Calculated properties

a rhombohedral WCrN$_{2}$(11$\bar{2}$0) slab (R3m) (film thickness 7.1 Å) was studied in hybrid DFT (HSE06) (remark: not the ground state), where its net magnetic moment equals 0.91 μB/atom.

Within DFT-PBEsol, a tetragonal Fe$_{2}$HoB$_{2}$(100) slab (I4/mmm) (film thickness 3.6 Å) is found to have a net magnetic moment of 1.45 μB/atom.

Within MS1, trigonal CrSnInF$_{6}$ (P3) is found to have a net magnetic moment of 0.33 μB/atom.

Within DFT (r2SCAN), monoclinic Pt$_{2}$Fe$_{4}$Pd (Cm) is found to have a net magnetic moment of 1.86 μB/atom.